Calculated properties

A freestanding sheet of As1 Br1 W1 (+0.5% equibiaxial in-plane strain) was studied in PET-OMAD-S (machine-learned potential), where its energy relative to the unstrained cell equals 0.497 meV/atom and its mean in-plane stress, positive in tension equals 0.517 N/m. Al3PAs2 in Cmc21 was studied in PET-OMat-S (machine-learned potential), where its formation energy equals -0.53 eV/atom. Within DFT (PBEsol), yttrium niobate in P4̄m2, No. 115 (at 6 gigapascals) is found to have a hole mass (harmonic mean over directions) of 1.309 m_e. Within GFN1-xTB (tight binding), Ge5 Si4 Sn1 in I4̄, No. 82 (-0.5% axial strain in the [001] direction) is found to have a volume of 23.8 Å³/atom. Within r2SCAN meta-GGA, Ag2Ni3SbO8 in R-3m is found to have a density of states within about 0.4 eV of the Fermi level of 0.378 states/eV per atom, a spin polarisation near the Fermi level of 86.84 % and a largest spin moment on one atom of 1.088 μB. Ta2Nb3C5 in P-6m2 was studied in DFT (PBEsol), where its formation energy equals -0.23 eV/atom. NbWTi2O8 in Pm was studied in DFT (PBEsol), where its density of states within about 0.4 eV of the Fermi level equals 0.425 states/eV per atom. Li₂BiNbO₆ (lithium bismuth niobium oxide) in R3̄, No. 148 was studied in DFT (PBE), where its formation energy equals -1.86 eV/atom. Within SCAN, S2 Se1 Sn2 Te1 in P3m1, No. 156 is found to have a density of states within about 0.2 eV of the Fermi level of 0.216 states/eV per atom. Within WC, Mg₂LiPd intermetallic in Fm3̄m, No. 225 is found to have a theoretical band gap of 0.00 eV. Mo₃Ti₄N₇ (molybdenum titanium nitride) in C2/m, No. 12 was studied in DFT (PBEsol), where its density of states within about 0.4 eV of the Fermi level equals 0.385 states/eV per atom. Cd3 Hg1 S1 Te3 in Pm, No. 6 (+1% biaxial strain parallel to (100)) was studied in DFT (PBEsol), where its volume equals 32.0 Å³/atom. artroeite (H₂PbAlO₂F₃) (+1.2% biaxial strain parallel to (001)) was studied in CHGNet 0.3.0 (machine-learned potential), where its energy relative to the unstrained cell equals 0.785 meV/atom and its mean in-plane stress, positive in tension equals 0.902 GPa. Within DFT (PBE), MnNiCl₄ (manganese nickel chloride) in Cmmm, No. 65 ([001], [010] shear strain component = +0.75%) is found to have a magnetic moment of 0.50 μB/atom. ZnTiWO₆ (zinc titanium tungsten oxide) in Cm, No. 8 was studied in MACE-MPA-0 (machine-learned potential), where its volume equals 12.3 Å³/atom. Sn2ZrSiO6 in Amm2 (on the lattice of Ge2ZrSiO6) was studied in r2SCAN meta-GGA, where its electron effective mass equals 0.41 m_e.